According to HSE06, Al_{B}-V_{N} in h-BN in P63/mmc (at the measured lattice, charge 0, spin 1/2, about C2 symmetry, nucleus: N with 3 B at 1.44 to 1.45 Å, 3.78 Å from the atom with the most spin, mean of 2 alike) has a ¹⁴N isotropic hyperfine coupling constant of 1.01 MHz, a nitrogen-14 anisotropic hyperfine parameter (A∥ − a)/2 of 0.19 MHz, an e²Qq/h (¹⁴N) of 0.14 MHz, an EFG asymmetry (Vxx − Vyy)/Vzz of 0.23, an atomic spin population (Voronoi partitioning) of 0.002 electrons and a PAW-sphere p spin population of the atom of 0.001 electrons. According to DD-PBE0 on HSE06 geometries, S_{N}-V_{Al} in w-AlN (charge +1, spin 3/2, about Cs symmetry, nucleus: N with 3 Al at 1.88 to 1.90 Å, with the most spin, mean of 3 alike) (remark: the ground state is unsure) has a ¹⁴N isotropic hyperfine coupling constant of 9.56 MHz, a nitrogen-14 anisotropic hyperfine parameter (A∥ − a)/2 of 12.4 MHz, an e²Qq/h (¹⁴N) of 5.39 MHz and an atomic spin population (Voronoi partitioning) of 0.811 electrons. According to DD-PBE0 on HSE06 geometries, In_{Ga}-Mn_{Ga} in wurtzite GaN in P63mc (charge 0, spin 2, about Cs symmetry, nucleus: N with 3 Ga at 1.94 Å and 1 Mn at 2.03 Å, 2.03 Å from the atom with the most spin) has a ¹⁴N isotropic hyperfine coupling constant of 3.56 MHz, a nitrogen-14 anisotropic hyperfine parameter (A∥ − a)/2 of 0.71 MHz, an e²Qq/h (¹⁴N) of -1.19 MHz and an atomic spin population (Voronoi partitioning) of 0.073 electrons. According to r2SCAN on HSE06 geometries, Tc_{Si} in beta-N4Si3 (charge +1, spin 1, about Cs symmetry, nucleus: N with 2 Si at 1.73 to 1.75 Å and 1 Tc at 1.88 Å, 1.88 Å from the atom with the most spin, mean of 2 alike) (remark: in a test radical the isotropic part was over 25% off the all-electron value) has a ¹⁴N isotropic hyperfine coupling constant of 2.18 MHz and a nitrogen-14 anisotropic hyperfine parameter (A∥ − a)/2 of 3.07 MHz.